{"formula": "beta-gallium oxide", "case": "Fe atom occupying a Ga lattice site (Fe_Ga), charge -1, spin 2, on the Ga site with 6 O at a mean 2.00 Å, about Cs symmetry, nucleus: O with 2 Ga at 1.81 Å and 1 Fe at 2.01 Å, 2.01 Å from the atom with the most spin", "xc": "HSE06", "isotropic ¹⁷O hyperfine coupling a [MHz]": -13.4, "axial ¹⁷O hyperfine coupling b (A∥ = a + 2b) [MHz]": -1.19, "quadrupole coupling eQVzz/h of ¹⁷O [MHz]": 5.90, "field-gradient asymmetry η": 0.44, "net spin on the atom (in its Voronoi cell) [electrons]": 0.058, "net s spin on the atom (in its PAW sphere) [electrons]": 0.006}
{"formula": "monoclinic HfO2", "sg": "P21/c", "case": "In on Hf's site next to Y on Hf's site, charge -1, spin 1/2, about C1 symmetry, nucleus: O with 3 Hf at 2.06 to 2.13 Å, 2.54 Å from the atom with the most spin", "xc": "DD-PBE0 on HSE06 geometries", "remark": "this charge is never the stable one", "isotropic ¹⁷O hyperfine coupling a [MHz]": -13.5, "axial ¹⁷O hyperfine coupling b (A∥ = a + 2b) [MHz]": -12.5, "quadrupole coupling eQVzz/h of ¹⁷O [MHz]": -1.11, "net spin on the atom (in its Voronoi cell) [electrons]": 0.072}
{"formula": "α-quartz SiO2", "sg": "P3221", "case": "Hf on Si's site next to interstitial Cu, charge 0, spin 1/2, about C1 symmetry, nucleus: O with 2 Si at 1.63 to 1.64 Å and 1 Cu at 2.17 Å, 2.17 Å from the atom with the most spin", "xc": "DD-PBE0 on HSE06 geometries", "remark": "this charge is never the stable one", "isotropic ¹⁷O hyperfine coupling a [MHz]": -21.4, "axial ¹⁷O hyperfine coupling b (A∥ = a + 2b) [MHz]": -1.86, "quadrupole coupling eQVzz/h of ¹⁷O [MHz]": -5.27, "net spin on the atom (in its Voronoi cell) [electrons]": 0.016}
{"formula": "rutile germanium dioxide", "sg": "#136", "case": "As–N defect pair (As_Ge–N_O), charge +1, spin 1/2, about Cs symmetry, nucleus: O with 1 As at 1.86 Å and 2 Ge at 1.93 Å, 2.63 Å from the atom with the most spin, mean of 2 alike", "xc": "PBEsol on HSE06 geometries", "isotropic ¹⁷O hyperfine coupling a [MHz]": -4.62, "axial ¹⁷O hyperfine coupling b (A∥ = a + 2b) [MHz]": -6.06, "quadrupole coupling eQVzz/h of ¹⁷O [MHz]": 7.96, "net spin on the atom (in its Voronoi cell) [electrons]": 0.034}